| Formula | Space group | System | Functional | Remark | top zone-centre optical mode [1/cm] |
|---|---|---|---|---|---|
| InGa6As7 | R3m | - | PET-OMat-S (machine-learned potential) | without LO-TO splitting | 259 |
| YSc2S3 | P-3m1 | - | MACE-MPA-0 (machine-learned potential) | without LO-TO splitting | 277 |
| hexagonal ZrPo | P6₃/mmc, #194 | +1% uniaxial deformation along [11̄00] | DFT (LDA) | without LO-TO splitting | 174 |
| orthorhombic Ti₃Ni₅ | Cmmm, #65 | - | MACE-MPA-0 (machine-learned potential) | doubtful: it relaxed to a cell whose proportions differ from the given one's by over 8%; without LO-TO splitting | 270 |
| tetragonal ZrMn₂P₂ | I4/mmm, #139 | - | SevenNet-l3i5 (machine-learned potential) | doubtful: it relaxed to a cell whose proportions differ from the given one's by over 8%; without LO-TO splitting | 397 |
| orthorhombic ScCuO₃ | Pbcm, #57 | - | MACE-MPA-0 (machine-learned potential) | without LO-TO splitting | 667 |
| C18H10Te4 | P-1 | - | r2SCAN+D3(BJ) | without LO-TO splitting | 3207 |
| tetragonal ZnAl₂HfN₄ | I4̄2m, #121 | - | PET-MAD-S 1.6 (machine-learned potential) | without LO-TO splitting | 743 |
| orthorhombic AuCu₅Sn₂ | Pmm2, #25 | - | SevenNet-l3i5 (machine-learned potential) | without LO-TO splitting | 198 |
| Ti2MoAl | P4/mmm | - | MACE-MPA-0 (machine-learned potential) | without LO-TO splitting | 268 |
| Ni2AgCuIn2 | P-6m2 | - | DFT (PBEsol) | without LO-TO splitting | 234 |
| Ag7Pb3 | C2/m | - | SevenNet-0 (machine-learned potential) | without LO-TO splitting | 108 |